Simulation summary

compound  space group  theory  bulk modulus [GPa]
Sn₂CdZnAs₄  I4̄, #82  MACE-MPA-0 (machine-learned potential)  54
Al₂La₃  P4/mbm, #127  hybrid DFT (HSE06)  44
Np₃YSb₄  Pm3̄m, #221  DFT (PBEsol)  68
Cu₂MgSiTe₂S₂  Pmn2₁, #31  MACE-MPA-0 (machine-learned potential)  54
ordered Al₂Te₁.₅S₁.₅  Cm, #8  PET-OMat-S (machine-learned potential)  27
LaYBi  P4/nmm  SevenNet-l3i5 (machine-learned potential)  52
RaLi₂SiS₄  I4̄2m, #121  PET-MAD-S 1.6 (machine-learned potential)  44
BiSc₅Se₄  Immm, #71  DFT (PBEsol)  83
OsFeSrO₆  P312, #149  SevenNet-l3i5 (machine-learned potential)  80
ordered InP₀.₈As₀.₂  R3̄m, #166  PET-MAD-S 1.6 (machine-learned potential)  74
Pb₃SnSe₄  C2/m, #12  rVV10  27
Ti3MoC3N  R3m  PET-OMat-S (machine-learned potential)  269